Q: What does SevenNet-l3i5 (machine-learned potential) give for Li2PtZn (P4/mmm) (remark: without LO-TO splitting)?
A: The top optical phonon is 482 cm-1.